Simulation summary

LAK on r2SCAN geometries run on amorphous In-Ga-Zn oxide (In:Ga:Zn = 5:1:3), O atom (bonded to 2 In and 1 Zn at 1.99 to 2.09 Å), defect-free, quenched sample 1 (remark: such values missed their lab check; a learned potential made the glass) finished: quadrupole coupling C_Q of ¹⁷O = 3.92 MHz
HSE06 on r2SCAN geometries run on amorphous InGaZnO4 of low density (4.75 g/cm³), O atom (bonded to 1 In and 2 Zn; 3.42 Å from the defect) at interstitial H (charge +1; as a hydroxyl; nearest metals Zn at 2.4 Å, In at 2.5 Å, Zn at 2.6 Å, Ga at 3.3 Å and Ga at 3.7 Å) (remark: such values missed their lab check; a learned potential made the glass) finished: quadrupole coupling C_Q of ¹⁷O = 5.97 MHz
r2SCAN run on amorphous In-Zn oxide (In:Zn = 1:3), O atom (bonded to 3 In and 1 Zn; 3.97 Å from the defect) at interstitial H (charge -1; as H on metal; nearest metals Zn at 1.6 Å, Zn at 1.7 Å, In at 2.7 Å, Zn at 2.7 Å and In at 2.8 Å) (remark: such values missed their lab check; a learned potential made the glass; usually not the lowest form at this charge) finished: quadrupole coupling C_Q of ¹⁷O = 3.76 MHz, field-gradient asymmetry η = 0.61
HSE06 on r2SCAN geometries run on amorphous In-Ga-Zn-O (In:Ga:Zn = 5:1:6), O atom (bonded to 2 In and 2 Zn; 3.24 Å from the defect) at an O vacancy holding one H (charge +1; as H on metal; the missing O was bonded to 2 In and 2 Zn; nearest metals Zn at 1.9 Å, In at 2.0 Å, In at 2.2 Å, Zn at 2.4 Å and Zn at 3.0 Å) (remark: such values missed their lab check; a learned potential made the glass) finished: quadrupole coupling C_Q of ¹⁷O = 3.24 MHz
HSE06 on r2SCAN geometries run on amorphous In-Ga-Zn oxide (In:Ga:Zn = 1:1:2), O atom (bonded to 1 In, 1 Ga and 2 Zn at 1.91 to 2.43 Å), defect-free, quenched sample 3 (remark: such values missed their lab check; a learned potential made the glass) finished: quadrupole coupling C_Q of ¹⁷O = 3.73 MHz
HSE06 on r2SCAN geometries run on amorphous In-Zn mixed oxide with a molar In-to-Zn ratio of 1:5, O atom (neighbours Zn at 1.93 Å (which has 5 O), Zn at 1.94 Å (3 O), Zn at 2.03 Å (5 O), In at 2.17 Å (6 O); 3.0 Å from the defect) at an O vacancy holding one H (charge -1; as H on metal; the missing O was bonded to 4 Zn; nearest metals Zn at 1.8 Å, Zn at 1.9 Å, Zn at 2.4 Å, Zn at 2.6 Å and Zn at 3.2 Å) (remark: such values missed their lab check; a learned potential made the glass; it may ionize in a larger cell; metals trap two of the electrons, and in HSE06 such forms are almost never as stable as charge +1) finished: quadrupole coupling C_Q of ¹⁷O = -1.77 MHz, field-gradient asymmetry η = 0.82
HSE06 on r2SCAN geometries run on amorphous In-Ga-Zn-O (In:Ga:Zn = 1:3:6), O atom (bonded to 1 Ga and 2 Zn; 3.22 Å from the defect) at an O vacancy (charge +2; the missing O was bonded to 2 Ga and 2 Zn; nearest metals Zn at 2.4 Å, Ga at 2.4 Å, Zn at 2.5 Å, Ga at 3.0 Å and Zn at 3.1 Å) (remark: such values missed their lab check; a learned potential made the glass) finished: quadrupole coupling C_Q of ¹⁷O = 5.09 MHz
r2SCAN run on amorphous In-Ga-Zn-O (In:Ga:Zn = 2:1:2), O atom (bonded to 2 In, 1 Ga and 1 Zn; 3.00 Å from the defect) at interstitial H (charge -1; as a hydroxyl; nearest metals In at 2.6 Å, Zn at 2.7 Å, In at 2.7 Å, In at 2.7 Å and In at 2.8 Å) (remark: such values missed their lab check; a learned potential made the glass; it may ionize in a larger cell; metals trap two of the electrons, and in HSE06 such forms are almost never as stable as charge +1; includes a lasting rearrangement of the glass) finished: quadrupole coupling C_Q of ¹⁷O = -1.50 MHz, field-gradient asymmetry η = 0.45
HSE06 on r2SCAN geometries run on amorphous In-Ga-Zn oxide (In:Ga:Zn = 1:1:4), O atom (bonded to 1 In, 1 Ga and 2 Zn; 2.88 Å from the defect) at an O vacancy holding two H (charge +2; as one H on metal and a hydroxyl; the missing O was bonded to 1 Ga and 2 Zn; nearest metals Ga at 1.8 Å, Zn at 1.9 Å, Zn at 2.9 Å, Ga at 3.3 Å and Zn at 3.4 Å) (remark: such values missed their lab check; a learned potential made the glass) finished: quadrupole coupling C_Q of ¹⁷O = 2.09 MHz
HSE06 on r2SCAN geometries run on amorphous Ga-Zn mixed oxide with a molar Ga-to-Zn ratio of 2:1, O atom (bonded to 3 Ga and 1 Zn at 1.90 to 2.16 Å), defect-free, melt-quenched sample 2 (remark: such values missed their lab check; a learned potential made the glass) finished: quadrupole coupling C_Q of ¹⁷O = -1.97 MHz
LAK on r2SCAN geometries run on amorphous In-Ga-Zn oxide (In:Ga:Zn = 2:2:1), O atom (bonded to 2 In, 1 Ga and 1 Zn at 1.94 to 2.24 Å) (the highest in coupling of 3 such), defect-free, quenched sample 1 (remark: such values missed their lab check; a learned potential made the glass) finished: quadrupole coupling C_Q of ¹⁷O = 2.64 MHz
r2SCAN run on amorphous In-Ga oxide (In:Ga = 3:1), O atom (bonded to 2 In and 1 Ga; 2.99 Å from the defect) at interstitial H (charge -1; as H on metal; nearest metals In at 1.9 Å, In at 2.0 Å, Ga at 2.8 Å, Ga at 3.2 Å and In at 3.4 Å) (remark: such values missed their lab check; a learned potential made the glass; usually not the lowest form at this charge) finished: quadrupole coupling C_Q of ¹⁷O = 5.60 MHz, field-gradient asymmetry η = 0.07
LAK on r2SCAN geometries run on amorphous In-Ga-Zn-O (In:Ga:Zn = 4:2:3), O atom (bonded to 1 In and 2 Ga; 3.01 Å from the defect) at an O vacancy (charge 0; the missing O was bonded to 1 In, 1 Ga and 1 Zn; nearest metals Ga at 1.6 Å, Zn at 1.7 Å, In at 2.3 Å, In at 3.0 Å and Zn at 3.1 Å) (remark: such values missed their lab check; a learned potential made the glass) finished: quadrupole coupling C_Q of ¹⁷O = 4.97 MHz
r2SCAN with semicore states run on Ga2O3 with an amorphous structure, O atom (bonded to 3 Ga at 1.84 to 1.90 Å), defect-free, melt-quenched sample 4 (remark: such values missed their lab check; a learned potential made the glass) finished: quadrupole coupling C_Q of ¹⁷O = 6.18 MHz
r2SCAN run on amorphous In-Ga-Zn-O (In:Ga:Zn = 3:1:1), O atom (bonded to 2 In, 1 Ga and 1 Zn; 2.48 Å from the defect) at interstitial H (charge -1; as H on metal; nearest metals In at 1.8 Å, Zn at 1.9 Å, Ga at 2.7 Å, In at 2.9 Å and In at 3.3 Å) (remark: such values missed their lab check; a learned potential made the glass; usually not the lowest form at this charge) finished: quadrupole coupling C_Q of ¹⁷O = -3.47 MHz, field-gradient asymmetry η = 0.47
HSE06 on r2SCAN geometries run on amorphous In-Ga-Zn oxide (In:Ga:Zn = 1:3:2), O atom (bonded to 1 In, 1 Ga and 1 Zn; to 1 In, 1 Ga and 2 Zn without the defect; 2.53 Å from the defect) at an O vacancy holding one H (charge +1; as H on metal; the missing O was bonded to 2 In, 1 Ga and 1 Zn; nearest metals In at 2.1 Å, In at 2.2 Å, Ga at 2.2 Å, Zn at 2.6 Å and Zn at 3.6 Å) (remark: such values missed their lab check; a learned potential made the glass) finished: quadrupole coupling C_Q of ¹⁷O = 4.31 MHz